- LiHg2TlSeS3 in Cm: hybrid DFT (HSE06) (remark: doubtful: it includes the strain energy of another functional's geometry) formation energy referenced to the I-42m phases of LiHg2TlS4 and LiHg2TlSe4 2.588 meV per atom